Computed values

## Ge, substitutional Pt atom, net magnetization 1 μB (q = -1), 0 μB (q = -2)
HSE results
remark: the spin is unsure; the carrier changes its orbital on the way; such barriers missed their lab check, and real ones can be far lower
Eb,n (classical, CC diagram, q = -1 before capture): 0.00 eV
electron capture barrier from Marcus theory (initial charge state -1): 0.00 eV
Marcus activation energy for hole capture by the defect in charge state -2: 0.68 eV

## amorphous ternary oxide containing indium and zinc in a mole ratio of 2 to 1, Zn atom (bonded to 4 O; 3.33 Å from the defect) at an O vacancy (charge 0; the missing O was bonded to 2 In and 2 Zn; nearest metals In at 1.7 Å, Zn at 2.2 Å, In at 2.4 Å, Zn at 2.6 Å and Zn at 3.3 Å)
HSE06 on r2SCAN geometries results
remark: such values missed their lab check; a learned potential made the glass
⁶⁷Zn quadrupolar coupling constant C_Q: 22.0 MHz

## oxygen interstitial defect in amorphous In-Ga-Zn oxide of metal composition In:Ga:Zn = 5:1:6, local structure when q = 0: peroxide unit, one O bound to Ga/Zn at 1.88/1.98 Å, the other to Zn/Zn at 1.98/2.01 Å
DD-PBE0 results
remark: a learned potential made the glass; not checked against measurements, and a related check on crystals missed; one site in one model; includes a lasting rearrangement of the glass
(0/-2) CTL below the CBM: 0.98 eV
(0/-2) CTL above the VBM: 1.84 eV

## neutral complex [In(C2O4)(OH)(H2O)3] in water, octahedral, singlet, ligand bound by 2 carboxyl O; ligand, in any protonation state: oxalate
ωB97M-V/SMD//B3LYP-D4 with no outer waters results
highest occupied molecular orbital (HOMO) energy: -9.982 eV
LUMO energy level (E_LUMO, potentially a diffuse state): 0.182 eV
ΔG_solv (implicit solvent): -316.4 kJ/mol
electric dipole moment (μ): 24.57 D

## CSi [F-43m, #216], Zr_Si at the (110) APB, translated along the interface relative to the ideal geometry, total charge 0
HSE06 on r2SCAN geometries results
remark: not checked against measurements; the reference site may not be converged
segregation energy at the site closest to the fault plane (negative = bound): 0.347 eV
minimum segregation energy among sites near the fault, negative if attractive: -0.543 eV

## amorphous Si3N4, reaction Si-N + HF → Si-F + H-N of one molecule with one Si-N bond, at one 1.66 Å bond picked for a low transition state, with the attacked Si bonded to 4 N, and the leaving N to 3 Si at angles of 113° and 121° to the bond
transition-state theory on r2SCAN+rVV10 results
remark: not checked against measurements; a learned potential made the glass; the attacked bond doesn't fully break; no tunnelling or back reaction
log10(A/s⁻¹) at 25 °C (ZPE term included in A): 13.6
log10(k/s⁻¹) at 400 °C, with the molecule already next to the bond: 10.6
log10 of the rate in s⁻¹, normalized per bond, at the equilibrium gas loading for 1 bar and 400 °C: 8.1
log10(A/s⁻¹) at 400 °C (ZPE term included in A): 12.9
log10(k/s⁻¹) at 900 °C, with the molecule already next to the bond: 11.4
log10 of the rate in s⁻¹, normalized per bond, at the equilibrium gas loading for 1 bar and 900 °C: 7.1

## In-Ga-Zn oxide (amorphous, 2:1:2 metal atomic ratio), O atom (bonded to 2 Ga and 1 Zn at 1.87 to 2.05 Å), sample 2, generated by quenching, no defect introduced
HSE06 on r2SCAN geometries results
remark: such values missed their lab check; a learned potential made the glass
NQCC C_Q for ¹⁷O: 4.57 MHz

## a-InGaZnO4, O atom (neighbours Zn at 1.96 Å (which has 4 O), In at 2.18 Å (4 O), In at 2.19 Å (3 O), In at 2.22 Å (5 O); 3.36 Å from the defect) at an O vacancy holding one H (charge 0; as H on metal; the missing O was bonded to 2 In and 1 Zn; nearest metals In at 1.9 Å, In at 2.2 Å, Zn at 2.4 Å, Ga at 3.4 Å and Ga at 3.6 Å)
r²SCAN results
remark: a learned potential made the glass; it may ionize in a larger cell; this form is never the stable one in HSE06
local s spin magnetization inside the PAW sphere: 0.011 electrons
np↑ − np↓ within the atomic PAW sphere: 0.059 electrons

## gas-phase dissociative ionization e⁻ + TaCl(NMe2) → TaCl⁺ + NMe2 + 2 e⁻
CCSD(T)//ωB97X-D3(BJ) results
remark: not checked against measurements; a ground state's spin is unsure
Eth (thermochemical, 0 K): 11.84 eV

## bare Mo(110), reaction [C4H10O3P]* + Mo(PhEt)2 → [C4H10O3P]Mo(PhEt)* + PhEt (Mo(PhEt)2 = bis(ethylbenzene)molybdenum) at a full inhibitor layer of butylphosphonic acid (bound by BuPO3H2 → PC4H10O3* + ½ H2; 5.9 per nm²), 1.54 nm² cell, gas at 10 Pa
transition-state theory on optB88-vdW//r2SCAN+rVV10 results
remark: not checked against measurements; a structure isn't fully relaxed; from a constrained structure, not a true saddle; with estimated vibrations
Arrhenius activation energy Ea with the adsorbed state as initial state, T = 250 °C: 7.07 eV
log10 k_fwd (k_fwd in s⁻¹, adsorbed reactant) at 250 °C: -55.7
log10 of the probability of reaction per gas-surface collision at 250 °C: -68.5

## OH-terminated α-cristobalite SiO2(101), 4.9 single SiOH/nm², reaction O-H* + RuCp2 → O-Ru(C5H5)* + CpH (first ligand exchange), slab model with a 1.63 nm² lateral cell
HSE06-D3(BJ)//r2SCAN+rVV10 results
remark: r2SCAN+rVV10 missed its lab check on barriers
activation energy from the adsorbed state: 2.07 eV
apparent barrier referenced to separated reactants: 1.18 eV
reverse barrier from the adsorbed products: 0.60 eV
Ea,overall incl. desorption (largest energy increase from any state to a later one): 3.11 eV

## HBr adsorbed on Si(111)-(1×1)-H with monolayer H termination of the top Si atoms, molecular adsorption, coverage 0.87 nm⁻²
rev-vdW-DF2//r2SCAN+rVV10 results
remark: not checked against measurements
adsorption energy, defined as E(adsorbate/surface) − E(surface) − E(free adsorbate): -0.14 eV

## reaction InH2(OH)(g) + e⁻ → InH2(g) + OH⁺(g) + 2e⁻
B2GP-PLYP-D3(BJ)//ωB97X-D3(BJ) results
remark: not checked against measurements
Eth (thermochemical, 0 K): 16.86 eV

## the reaction Zn(C2H5)2* → Zn(C2H5)* + C2H5* on Rh(111) precovered with 6.0 Cl per nm², 1.01 nm² cell
r2SCAN+rVV10//rev-vdW-DF2 results
remark: the same calculation in rev-vdW-DF2 missed its lab check on clean surfaces' barriers; any barrier to entering the layer is left out; the slab's lower magnetic state isn't used
ETS relative to the gas-phase reactant: -0.99 eV

## the asymmetric 38.2° tilt grain boundary about [111], (0 1 -1)/(-5 8 -3) in fcc Ir
r2SCAN + Landauer transport results
remark: this method missed its lab check
RA product: 0.716 fΩ m²
mean reflection coefficient for electrons arriving from the (0 1 -1) grain: 59.0 %
mean reflection coefficient for electrons arriving from the (-5 8 -3) grain: 58.9 %
specific Landauer conductance (per unit area): 0.8238 ×10¹⁵ S/m²

## fourth transition state in the aqueous cleavage of the Si-O bond of Si(OSiH3)3-OH (a cluster model of SiO2) by HF with H3PO4, 3 further explicit waters, etchant at 1 mol/L, its parts already together, associative path; at this point: Si-O breaks
ωB97M-V/SMD//B3LYP-D4 results
Wiberg index of the scissile Si–O bond to the leaving group: 0.22
central Si atomic charge (IAO): 1.94 e
IAO partial charge of the leaving oxygen atom: -0.70 e